DFT results

We ran r²SCAN on FrOsF6 (R-3m) and found that its formation energy is -2.4 eV per atom.
When La2Se3 (P-3m1) is calculated with r2SCAN+rVV10, the formation energy is -2.3 eV per atom. Experiment gives La2Se3 (cubic, I-43d) a formation enthalpy of -933 kJ/mol (298 K).
We ran r2SCAN+rVV10 on CsAg2IBr2 (P21/m) and found that its formation energy is -0.9 eV per atom.
We ran r²SCAN on ordered Cs0.25K0.75Au (R-3m) and found that its formation energy is -0.3 eV per atom.
When Mg6PtAu12 (R-3) is calculated with r²SCAN, the formation energy is -0.4 eV per atom.
When HoBi(AsO4)2 (I-4m2) is calculated with r²SCAN, the formation energy is -2.0 eV per atom.
When Y2CuGa3 (Pmm2) is calculated with r²SCAN, the formation energy is -0.7 eV per atom.
We ran r2SCAN+rVV10 on C6H4Br2S (P21/c) and found that its formation energy is 0.1 eV per atom.
When HfTiZn (P4/mmm) is calculated with r²SCAN, the formation energy is -0.2 eV per atom.
When Ag4ZnPd3O8 (C2/m) is calculated with r²SCAN, the formation energy is -0.5 eV per atom.
We ran r²SCAN on Ta5VW4 (P4/mmm) and found that its formation energy is -0.1 eV per atom.
When Na2CaNpF8 (I-4m2) is calculated with r²SCAN, the formation energy is -3.8 eV per atom.
When Mo(O2)F5 (Immm) is calculated with r2SCAN+rVV10, the formation energy is -2.0 eV per atom.
We ran r2SCAN+rVV10 on C20H28NiS6 (P-1) and found that its formation energy is -0.1 eV per atom.
We ran r²SCAN on MgRu2Al10 (Cmcm) and found that its formation energy is -0.4 eV per atom.
When MgZn2Cl6 (Ibam) is calculated with r2SCAN+rVV10, the formation energy is -1.6 eV per atom.
When C28H38Cl2Cu2N2P2PtS2 (P-1) is calculated with r2SCAN+rVV10, the formation energy is -0.1 eV per atom.
We ran r2SCAN+rVV10 on C11H14ClNO3S (P-1) and found that its formation energy is -0.3 eV per atom.
When Sc4AuC2As (P-6m2) is calculated with r²SCAN, the formation energy is -0.8 eV per atom.
We ran r²SCAN on Pt5Ga3 (Cmmm) and found that its formation energy is -0.6 eV per atom.
When C15H14Br2O4 (P-1) is calculated with r2SCAN+rVV10, the formation energy is -0.2 eV per atom.
When Ba2SrS3 (Immm) is calculated with r2SCAN+rVV10, the formation energy is -2.4 eV per atom.
We ran r²SCAN on BaPdCu (P-6m2) and found that its formation energy is -0.3 eV per atom.
We ran r²SCAN on PuCoAl (Amm2) and found that its formation energy is -0.3 eV per atom.